Crystal	Symmetry	observed	Method	Enthalpy of formation [eV atom⁻¹]
lead nickel fluoride Pb<sub>2</sub>NiF<sub>6</sub>	I4/mmm	-	r²SCAN	-2.5
MnRuCl6	R-3	-	r²SCAN+U	-1.0
LaRhSb	P63/mmc	-	r²SCAN	-1.1
MnRhSn intermetallic	P4/nmm	-	r²SCAN	-0.4
copper hafnium telluride Cu<sub>2</sub>HfTe<sub>3</sub>	C2/m	-	GGA-PBE	-0.5
Zr3Si	Pm-3n	Zr3Si (P42/n): formation enthalpy -52 kcal/mol (single crystal, 298.15 K)	r²SCAN	-0.4
manganese zirconium iodide MnZrI<sub>6</sub>	P-31c	-	r²SCAN+U+rVV10	-1.0
Na2CdSe2	P21/m	-	r²SCAN+rVV10	-1.1
potassium silver chromium fluoride K<sub>2</sub>AgCrF<sub>6</sub>	Fm-3m	-	r²SCAN+U	-2.7
mercury telluride	P2/c	HgTe (F-43m): formation enthalpy -33.89 kJ/mol	r²SCAN+rVV10	-0.1
cubic perovskite barium uranate(IV)	-	formation enthalpy -1690 kJ/mol, or -3.503 eV/atom (cubic, 298.15 K, derived from samples BaUO3.20 and BaUO3.06, solution calorimetry)	r²SCAN	-3.4
manganese protactinium oxide MnPa<sub>2</sub>O<sub>6</sub>	C2/c	-	r²SCAN	-3.5